Formula; Symmetry; System; Functional; Result; experiment
K5AuAs2; R-3m; -; HSE06; "ρ 3.480 g/cm³; average nearest-neighbor distance ⟨d_NN⟩ 3.088 Å; unit-cell parameter a 5.725 Å; lattice constant c 27.35 Å; mean first-shell distance ⟨R⟩ for the As site 2.495 Å"; -
Mg7Li; P-6m2, No. 187; -; r²SCAN; "ρ 1.672 g/cm³; average nearest-neighbor distance ⟨d_NN⟩ 3.113 Å; unit-cell parameter a 6.343 Å; lattice constant c 5.048 Å; average nearest-neighbor distance at the 12-coordinate Li site 3.138 Å"; -
Y2Mo2O7; Fd-3m, No. 227; +2% biaxial strain in the (001) plane; r²SCAN; "ρ 5.761 g/cm³; average nearest-neighbor distance ⟨d_NN⟩ 2.093 Å; smallest first-neighbour distance of oxygen 2.036 Å; maximum first-shell O–neighbour separation r_max 2.243 Å; lattice strain perpendicular to the (001) planes -1.591 %"; -
Pd3Si; Pm-3m; -; r²SCAN; "ρ 10.18 g/cm³; average nearest-neighbor distance ⟨d_NN⟩ 2.716 Å; unit-cell parameter a 3.841 Å; average nearest-neighbor distance at the 12-coordinate Pd site 2.716 Å"; Pd3Si (Fe3C type, Pnma): density = 10.12 g/cm³